Simulation summary

Compound	Symmetry	Case	Method	Remark	Result
permingeatite (Cu₃SbSe₄)	-	-	BLYP	-	electronic density of states near the Fermi level (within about 0.2 eV) 0.309 states/eV per atom
cubic SrVO₃	No. 221	-	WC	-	electronic density of states near the Fermi level (within about 0.2 eV) 0.329 states/eV per atom
intermetallic Fe₂Pt	No. 164	at 20 GPa	r2SCAN	-	electronic density of states near the Fermi level (within about 0.2 eV) 0.874 states/eV per atom; spin polarization ratio near the Fermi energy -71.46 %; largest local magnetic moment (spin contribution) 3.161 μ_B
intermetallic TaIr₂In	No. 123	-	r2SCAN	-	electronic density of states near the Fermi level (within about 0.2 eV) 0.711 states/eV per atom; ⟨vF⟩ 4.195 10⁵ m/s
YScCSe	No. 186	-	OFR2	-	electronic density of states near the Fermi level (within about 0.2 eV) 0.053 states/eV per atom
intermetallic Ir₅Pd	No. 123	-	PBEsol	-	electronic density of states near the Fermi level (within about 0.2 eV) 1.048 states/eV per atom; GH 193.8 GPa; Young's modulus (Voigt–Reuss–Hill average) 489.9 GPa; elastic tensor component C11 642.3 GPa; elastic tensor component C12 178.0 GPa; elastic tensor component C13 237.4 GPa
Fe2ZnSi	P4/mmm	+4.5% uniaxial strain along [001]	TM	-	electronic density of states near the Fermi level (within about 0.2 eV) 0.986 states/eV per atom; ⟨vF⟩ 2.630 10⁵ m/s; spin polarization ratio near the Fermi energy -66.93 %; largest local magnetic moment (spin contribution) 0.739 μ_B; strain energy 10.20 meV per atom; tension-positive uniaxial stress 6.603 GPa
HfCuIr₂Co₂Al₂	No. 115	+3% biaxial strain in the (001) plane	PBEsol	-	electronic density of states near the Fermi level (within about 0.2 eV) 0.425 states/eV per atom; strain energy 18.96 meV per atom; direction-averaged in-plane stress σip (positive for tension) 7.954 GPa
Hf₂VSe₄Te₂	No. 12	at 6 GPa	v2-sregTM	-	electronic density of states near the Fermi level (within about 0.2 eV) 0.359 states/eV per atom; spin polarization ratio near the Fermi energy 51.52 %; largest local magnetic moment (spin contribution) 1.462 μ_B
intermetallic SrAu₂	No. 191	on the lattice of BaAu2	WC	-	electronic density of states near the Fermi level (within about 0.2 eV) 0.347 states/eV per atom; ⟨vF⟩ 7.721 10⁵ m/s
intermetallic Ru₆PtNi₂	No. 164	at 6 GPa	LDA (VWN)	-	electronic density of states near the Fermi level (within about 0.2 eV) 1.254 states/eV per atom
vanadium ditelluride	No. 186	at 0.5 GPa	rev-vdW-DF2	-	electronic density of states near the Fermi level (within about 0.2 eV) 0.675 states/eV per atom; spin polarization ratio near the Fermi energy -0.59 %; orbital magnetic moment of the most magnetic element -0.013 μ_B
Cr2FeNi3	P4/mmm	-	LDA	-	electronic density of states near the Fermi level (within about 0.2 eV) 1.099 states/eV per atom; spin polarization ratio near the Fermi energy -9.68 %; largest local magnetic moment (spin contribution) 2.152 μ_B; magneto-crystalline anisotropy energy per atom (positive values indicate an easy axis) 0.023 meV per atom; magnetocrystalline anisotropy energy density (positive for an easy axis) 0.365 MJ/m³; orbital magnetic moment of the most magnetic element 0.043 μ_B
intermetallic VMnFeGa	No. 216	+2.4% uniaxial strain along [111]	PBEsol	-	electronic density of states near the Fermi level (within about 0.2 eV) 0.699 states/eV per atom; ⟨vF⟩ 1.899 10⁵ m/s; spin polarization ratio near the Fermi energy -82.66 %; largest local magnetic moment (spin contribution) 0.833 μ_B; magneto-crystalline anisotropy energy per atom (positive values indicate an easy axis) 0.004 meV per atom; magnetocrystalline anisotropy energy density (positive for an easy axis) 0.056 MJ/m³
Sr4InSi3	Pmm2	-	r2SCAN	-	electronic density of states near the Fermi level (within about 0.2 eV) 0.237 states/eV per atom
Pd5Ag2Te	I4mm	+2.4% uniaxial strain along [001], other dimensions held	optB88-vdW	-	electronic density of states near the Fermi level (within about 0.2 eV) 0.492 states/eV per atom
In₂Ni₃As (indium nickel arsenide)	No. 166	-	LDA	-	electronic density of states near the Fermi level (within about 0.2 eV) 0.496 states/eV per atom
CaCuSb₂ (calcium copper antimonide)	No. 129	-	r2SCAN	-	electronic density of states near the Fermi level (within about 0.2 eV) 0.430 states/eV per atom
ordered Hf₀.₅Zr₀.₅Ag₄	No. 12	+3.6% uniaxial strain along [100]	PBEsol	-	electronic density of states near the Fermi level (within about 0.2 eV) 0.412 states/eV per atom; tension-positive uniaxial stress 3.887 GPa
intermetallic Nb₄Mo₃Ni₂	No. 164	-	r2SCAN	-	electronic density of states near the Fermi level (within about 0.2 eV) 1.058 states/eV per atom
intermetallic Hf₂W₇	No. 164	-	r2SCAN	-	electronic density of states near the Fermi level (within about 0.2 eV) 0.697 states/eV per atom
intermetallic Fe₆GaSn	No. 187	-	N12	-	electronic density of states near the Fermi level (within about 0.2 eV) 0.556 states/eV per atom; spin polarization ratio near the Fermi energy -32.62 %; largest local magnetic moment (spin contribution) 2.119 μ_B
intermetallic Ba₂Sr₂LiZn	No. 38	-	PBEsol	-	electronic density of states near the Fermi level (within about 0.2 eV) 1.077 states/eV per atom
intermetallic CrCuAl	No. 107	-	HSE06	not the ground state; doubtful	electronic density of states near the Fermi level (within about 0.2 eV) 0.280 states/eV per atom; ⟨vF⟩ 4.589 10⁵ m/s
NbS	P-6m2	-2% biaxial strain in the (10-10) plane	PBEsol	-	electronic density of states near the Fermi level (within about 0.2 eV) 0.564 states/eV per atom; ⟨vF⟩ 6.005 10⁵ m/s; strain energy 15.15 meV per atom; direction-averaged in-plane stress σip (positive for tension) -8.037 GPa
Mo2ZrS3Te3	P3m1	-	r2SCAN+rVV10	doubtful	electronic density of states near the Fermi level (within about 0.2 eV) 0.342 states/eV per atom
ordered Zr₀.₅Ti₀.₅Se₂	No. 10	-	OFR2	-	electronic density of states near the Fermi level (within about 0.2 eV) 0.113 states/eV per atom
intermetallic MgHf₄Co₅	No. 123	-	r2SCAN	-	electronic density of states near the Fermi level (within about 0.2 eV) 0.971 states/eV per atom
intermetallic CuGa₃	No. 65	-	r2SCAN	doubtful: it relaxed to a cell whose proportions differ from the given one's by over 8%	electronic density of states near the Fermi level (within about 0.2 eV) 0.320 states/eV per atom; ⟨vF⟩ 11.58 10⁵ m/s
nickeline (NiAs)	P63/mmc	-	r2SCAN+SOC	-	electronic density of states near the Fermi level (within about 0.2 eV) 0.497 states/eV per atom; ⟨vF⟩ 6.003 10⁵ m/s
Pd2Ag	I4/mmm	-	vdW-DF-cx	-	electronic density of states near the Fermi level (within about 0.2 eV) 1.119 states/eV per atom; ⟨vF⟩ 3.086 10⁵ m/s
intermetallic Re₃Ru	No. 44	-3.6% uniaxial strain along [001]	PBEsol	-	electronic density of states near the Fermi level (within about 0.2 eV) 0.748 states/eV per atom; ⟨vF⟩ 4.973 10⁵ m/s; strain energy 32.72 meV per atom; tension-positive uniaxial stress -20.45 GPa